Simulation summary

r²SCAN gives triclinic PbB2ZrS5O (P1, No. 1) an ω_max(Γ) of the simulation cell of 1220 1/cm and a mixing enthalpy with respect to R-3 PbB2ZrO6 and R-3 PbB2ZrS6 of 3.796 meV/atom.
r²SCAN predicts that AlTaO4 (I41md) has an ω_max(Γ) of the simulation cell of 891.1 1/cm.
r²SCAN gives monoclinic Al5NAsP2Sb (Cm, No. 8) an ω_max(Γ) of the simulation cell of 658.9 1/cm and a mixing enthalpy with respect to Cm Al5NAs3Sb and Cm Al5NP3Sb of 5.320 meV/atom.
GGA-PBEsol gives monoclinic CdMg2Te3 (Cc, No. 9) an ω_max(Γ) of the simulation cell of 260.9 1/cm.
vdW-DF3-opt2 predicts that tetragonal Cs2PtH2 (I4/mmm, No. 139) has an ω_max(Γ) of the simulation cell of 1934 1/cm.
r²SCAN gives tetragonal K2GaCl5 (I4mm, No. 107) an ω_max(Γ) of the simulation cell of 370.7 1/cm.
EAM (force field) predicts that L12 TiPd3 has an ω_max(Γ) of the simulation cell of 253.2 1/cm.
HSE predicts that monoclinic CdZn3Se3Te (Cm, No. 8) has an ω_max(Γ) of the simulation cell of 197.6 1/cm.
PBEsol0 gives rhombohedral nickel carbodiimide (R-3m, No. 166) ((0001) biaxial strain, ε = -4.5%) an ω_max(Γ) of the simulation cell of 2298 1/cm, a largest atomic spin magnetic moment of 1.592 μB, a strain energy per atom of 28.85 meV/atom and an average in-plane stress (σ_xx + σ_yy)/2 (tensile > 0) of -11.33 GPa.
GGA-PBEsol predicts that Ba3As2 (P-3m1) has an ω_max(Γ) of the simulation cell of 134.0 1/cm.
SevenNet-l3i5 (machine-learned potential) predicts that SrCuSb (P63/mmc) has an ω_max(Γ) of the simulation cell of 148.4 1/cm.
EAM (force field) predicts that tetragonal NiPtAl4 (P4/mmm, No. 123) has an ω_max(Γ) of the simulation cell of 313.6 1/cm and a mixing enthalpy with respect to Fm-3m PtAl2 and Fm-3m NiAl2 of 12.52 meV/atom.
HSE predicts that Li2TaNbSe6 (R3) has an ω_max(Γ) of the simulation cell of 311.6 1/cm and a mixing enthalpy with respect to R3c LiTaSe3 and R3c LiNbSe3 of 0.044 meV/atom.
SevenNet-l3i5+D3(BJ) (machine-learned potential) gives monoclinic Tl2TeSeO6F2 (Pm, No. 6) an ω_max(Γ) of the simulation cell of 750.6 1/cm.
SevenNet-0 (machine-learned potential) gives tetragonal GdYBi (I4/mmm, No. 139) an ω_max(Γ) of the simulation cell of 126.1 1/cm.
r2SCAN+D3(BJ)-ATM gives hexagonal Sr2CaI6 (P-62m, No. 189) an ω_max(Γ) of the simulation cell of 143.1 1/cm.
r²SCAN predicts that orthorhombic BeZnSe2 (Pmc21, No. 26) has an ω_max(Γ) of the simulation cell of 518.1 1/cm.
HSE predicts that monoclinic LiCuIn2Te3Se (Cm, No. 8) has an ω_max(Γ) of the simulation cell of 344.6 1/cm and a mixing enthalpy with respect to I-42m LiCuIn2Te4 and I-42m LiCuIn2Se4 of 6.913 meV/atom.
r²SCAN predicts that triclinic BeCdGeS3O (P1, No. 1) has an ω_max(Γ) of the simulation cell of 802.2 1/cm and a mixing enthalpy with respect to I-4 BeCdGeO4 and I-4 BeCdGeS4 of 39.33 meV/atom.
SevenNet-l3i5 (machine-learned potential) predicts that orthorhombic LiMgGaO3 (Imm2, No. 44) has an ω_max(Γ) of the simulation cell of 565.2 1/cm.
MACE-MPA-0 (machine-learned potential) predicts that orthorhombic lead telluride (Pnma, No. 62) (lattice fixed to that of TiTe) has an ω_max(Γ) of the simulation cell of 230.5 1/cm.
r²SCAN predicts that Rb2MnI4 (I4/mmm) (-2.25% biaxial strain in the (001) plane) has an ω_max(Γ) of the simulation cell of 167.6 1/cm, a largest atomic spin magnetic moment of 4.538 μB, a strain energy per atom of 3.937 meV/atom and an average in-plane stress (σ_xx + σ_yy)/2 (tensile > 0) of -0.685 GPa.
rVV10 gives Bi2Te3 (C2/m) an ω_max(Γ) of the simulation cell of 135.2 1/cm.
r²SCAN predicts that rhombohedral K4ZnBi2 (R-3m, No. 166) has an ω_max(Γ) of the simulation cell of 255.2 1/cm.
SevenNet-0 (machine-learned potential) predicts that monoclinic Ti3VCr2N6 (C2/m, No. 12) has an ω_max(Γ) of the simulation cell of 574.4 1/cm and a mixing enthalpy with respect to R-3m TiCrN2 and R-3m TiVN2 of 6.759 meV/atom.
HSE gives monoclinic Cd6Se3STe2 (C2, No. 5) an ω_max(Γ) of the simulation cell of 249.4 1/cm and a mixing enthalpy with respect to I-4m2 Cd3Se2Te and I-4m2 Cd3S2Te of 1.199 meV/atom.
PET-OMat-S (machine-learned potential) gives orthorhombic YRuGeSi2 (Fmm2, No. 42) an ω_max(Γ) of the simulation cell of 444.7 1/cm.
PET-OMat-S (machine-learned potential) gives L12 CrPd3 (under uniaxial strain of -1.5% in the [001] direction) an ω_max(Γ) of the simulation cell of 247.5 1/cm, a strain energy per atom of 1.255 meV/atom and an applied uniaxial stress (σ > 0 for tension) of -1.752 GPa.
GGA-PBEsol predicts that Hf6AuSn (Pm-3) has an ω_max(Γ) of the simulation cell of 217.9 1/cm, a Voigt-Reuss-Hill Poisson ratio ν_VRH of 0.264, a longitudinal wave speed c_L in a polycrystal of 3.976 km s⁻¹, a S-wave velocity of the polycrystalline material of 2.250 km s⁻¹ and a Debye temperature from elastic constants of 273.4 K.
r²SCAN predicts that Zn2Ga2Sn2BiSb5 (C2) has an ω_max(Γ) of the simulation cell of 208.2 1/cm and a mixing enthalpy with respect to Imm2 ZnGaSnSb3 and Imm2 ZnGaSnBi3 of 0.156 meV/atom.
optPBE-vdW predicts that orthorhombic AgHg2GaSe2S2 (Fmm2, No. 42) has an ω_max(Γ) of the simulation cell of 291.6 1/cm and a mixing enthalpy with respect to I-42m AgHg2GaSe4 and I-42m AgHg2GaS4 of 5.404 meV/atom.
HSE predicts that orthorhombic FrCsRb2Pt2H4 (Amm2, No. 38) has an ω_max(Γ) of the simulation cell of 1964 1/cm and a mixing enthalpy with respect to Amm2 Fr3CsPt2H4 and Amm2 CsRb3Pt2H4 of 3.156 meV/atom.